Simulation summary

At the DFT (r2SCAN) level, Ge diffusion along the coincidence interface of Ir(111) with O-terminated α-quartz SiO2(0001) (matched at 13:4 surface cells, rotated by 13.9°, SiO2 strained by -0.4% and -0.4%) (remark: this method missed its lab check; an idealized interface) shows an energy of substitutional Ge relative to the lowest-energy Ge configuration there of 0.36 eV and a relative energy of the substitutional Ge–vacancy pair on Ir sites, referenced to the most stable Ge state there of 0.39 eV.